Computed values

Formula	Symmetry	Case	Theory	Cell volume per atom [Å³/atom]
Cd8S2Se3Te3	Pmm2	-	SevenNet-0 (machine-learned potential)	27
MgZn2O3	R3	-	PBEsol	12
Fe4CoPt5	P4/mmm	-1.5% uniaxial strain along [100]	PBEsol	13
In2PAs	P-4m2	-	PBE	28
NiCuV	Imm2	-	PBE	12
Rb2Cs2PCl	R-3m	-	PBE+D3(BJ)	45
Mg4PbSi	R3m	-	vdW-DF-cx	24
NiCoSi2	P21	-	PET-MAD-S 1.6 (machine-learned potential)	11
Sn2MgO5	Cmcm	-	MACE-MPA-0 (machine-learned potential)	13
NbZrSi2	Pmmm	P = 5 GPa	PBE	16
FeIn2F4	I4/mmm	-	PBEsol	16
NbW2MoSi8	P2/m	+1% biaxial strain in the (010) plane	LDA	14